First-principles data

Formula & Space group & Theory & Result \\
\hline
C$_{12}$H$_{24}$CdCl$_6$N$_4$O$_2$ & P-1 & r2SCAN+rVV10 & occupation n_2p per C atom 2.8; C 2p-band center vs. VBM (occupied states) -5.24 eV; occupation n_2p per O atom 5.0; O 2p-band center vs. VBM (occupied states) -3.91 eV; occupation n_3p per Cl atom 5.7; Cl 3p-band center vs. VBM (occupied states) -0.88 eV \\
La$_2$O$_3$ & R-3 & r2SCAN & occupation n_5d per La atom 1.1; La 5d-band center vs. VBM (occupied states) -1.66 eV; occupation n_4f per La atom 0.2; La 4f-band center vs. VBM (occupied states) -0.83 eV; occupation n_2p per O atom 4.8; O 2p-band center vs. VBM (occupied states) -1.15 eV \\
ZnMnHfS$_4$ & Imma & r2SCAN & occupation n_3d per Zn atom 10; occupied Zn 3d band center relative to the Fermi level -7.39 eV; occupation n_3d per Mn atom 5.3; occupied Mn 3d band center relative to the Fermi level -2.98 eV; occupation n_5d per Hf atom 2.5; occupation n_3p per S atom 4.9 \\
BaLu$_2$O$_4$ & Pnma & r2SCAN & occupation n_2p per O atom 5.1; O 2p-band center vs. VBM (occupied states) -1.81 eV \\